DFT results

When Si(nPr)Cl3 adsorbed on α-cristobalite SiO2(101) with 2.4 OSiMe3 and 2.4 OH per nm² (undissociated, 0.61 molecules/nm²) is calculated with r2SCAN+rVV10 (remark: one of several forms of this termination), the deformation energy of the surface is 0.05 eV, the deformation energy of the adsorbate is 0.01 eV, the interaction energy of the deformed adsorbate and surface is -0.63 eV and the nonlocal dispersion term of the adsorption energy is -0.48 eV. When Si(OEt)4 adsorbed on Si(100)-(2×1), with one NH2 and one H on each dimer, and every NH2 on the same side of the row (coverage 0.85 per nm², intact) is calculated with r2SCAN+rVV10, the deformation energy of the surface is 0.03 eV, the deformation energy of the adsorbate is 0.05 eV, the interaction energy of the deformed adsorbate and surface is -0.80 eV and the nonlocal dispersion term of the adsorption energy is -0.45 eV. When SiMe4 adsorbed on β-Si3N4(0001) with 6.0 OH and 6.0 NH per nm² (undissociated, 0.67 molecules/nm²) is calculated with r2SCAN+rVV10 (remark: the surface is metastable, as it has a lower form), the deformation energy of the surface is 0.01 eV, the deformation energy of the adsorbate is 0.00 eV, the interaction energy of the deformed adsorbate and surface is -0.39 eV and the nonlocal dispersion term of the adsorption energy is -0.27 eV. We ran r2SCAN+rVV10 on SiH3(NEt2) adsorbed on bare monoclinic HfO2(-111) (undissociated, 0.76 molecules/nm²) and found that its deformation energy of the surface is 1.24 eV, its deformation energy of the adsorbate is 2.39 eV, its interaction energy of the deformed adsorbate and surface is -5.53 eV and its nonlocal dispersion term of the adsorption energy is -0.67 eV. When ClF3 adsorbed on bare α-Al2O3(0001) (coverage 0.73 per nm², intact) is calculated with r2SCAN+rVV10 (remark: at best metastable, as a reacted form is lower in r2SCAN+rVV10), the deformation energy of the surface is 0.33 eV, the deformation energy of the adsorbate is 0.37 eV, the interaction energy of the deformed adsorbate and surface is -1.96 eV, the nonlocal dispersion term of the adsorption energy is -0.24 eV, the zero-point energy change on adsorption is 0.03 eV and the highest harmonic wavenumber of the adsorbate is 706 cm-1. When PH3 on Ge(100)-(2×1) bearing an OH–H pair on every dimer in the same-side (non-alternating) arrangement along the row (undissociated, 0.78 molecules/nm²) is calculated with r2SCAN+rVV10, the deformation energy of the surface is 0.03 eV, the deformation energy of the adsorbate is 0.01 eV, the interaction energy of the deformed adsorbate and surface is -0.38 eV, the nonlocal dispersion term of the adsorption energy is -0.12 eV, the zero-point energy change on adsorption is 0.05 eV and the highest harmonic wavenumber of the adsorbate is 2449 cm-1. When (1,5-cyclooctadiene)(ethylcyclopentadienyl)iridium adsorbed on bare Ir(111) (coverage 0.63 per nm², intact) is calculated with r2SCAN+rVV10, the deformation energy of the surface is 0.02 eV, the deformation energy of the adsorbate is 0.11 eV, the interaction energy of the deformed adsorbate and surface is -1.71 eV and the nonlocal dispersion term of the adsorption energy is -1.06 eV. When the GaCl3 adsorption complex on fully NH-terminated TiN(111), the NH sitting in the following N layer positions (undissociated, 1.08 molecules/nm²) is calculated with r2SCAN+rVV10 (remark: an idealized termination), the deformation energy of the surface is 1.14 eV, the deformation energy of the adsorbate is 1.05 eV, the interaction energy of the deformed adsorbate and surface is -3.99 eV, the nonlocal dispersion term of the adsorption energy is -0.44 eV, the zero-point energy change on adsorption is 0.03 eV and the highest harmonic wavenumber of the adsorbate is 366 cm-1.